Computed values

TiSnN2 (R-3m), at 7.5 GPa; AM05; volume: 11.5 A^3/atom
Cd5HgS2Se4 (P3m1), +0.8% biaxial strain in the (0001) plane; LDA; volume: 26.6 A^3/atom
ZrHf2C2N (#156); AM05; volume: 12.1 A^3/atom
Co2Fe2Mn (#69); MEAM (force field); volume: 11.6 A^3/atom
InB7N8 (#187); r²SCAN+D3(BJ); volume: 10.7 A^3/atom
Hf3ZrS5Se3 (Cm), -1% biaxial strain in the (100) plane; r²SCAN+D3(BJ); volume: 23.3 A^3/atom
Cd2ZnO3 (Imm2); r2SCAN; volume: 14.6 A^3/atom
AlGaP2 (#160), under an applied pressure of 0.5 GPa; PBE+D3(BJ); volume: 20.1 A^3/atom